DFT results

Q: What does Boltzmann equation in r2SCAN+rVV10 give for SrCaSn [Pnma] (temperature: 750)?
A: The average κL at 750 K (BTE, r2SCAN) is 0.87 W m⁻¹ K⁻¹, the κ_lat along the lowest-conductivity axis (T = 750 K, BTE, r²SCAN) is 0.80 W m⁻¹ K⁻¹, the r2SCAN Boltzmann-transport lattice thermal conductivity anisotropy (highest/lowest direction) at 750 K is 1.17, the average frequency-normalised phonon linewidth at 750 K (Boltzmann transport, r2SCAN) is 4.00 % and the coherence fraction κC/(κP + κC) at 750 K from r2SCAN BTE calculations is 17.11 %.